Computed values

F-adsorbed Ge(100) (θ = 3.1 F/nm², clean starting surface: p(2×2), buckled dimers), 1.28 nm² cell | r2SCAN+rVV10 (remark: from a provisional projection) | mean F-Ge ICOHP (added F bonded to 1 Ge): -6.85 eV | mean F-Ge bond order ICOBI (added F bonded to 1 Ge): 0.67